DFT results

When Pn$\bar{3}$m Cu$_{2}$O (110) covered by F$\bar{4}$3m ZnS (110) is calculated with r2SCAN+rVV10 (remark: this method missed its lab check), the valence offset (film less substrate) is -1.55 eV and the conduction offset (film less substrate) is 0.43 eV.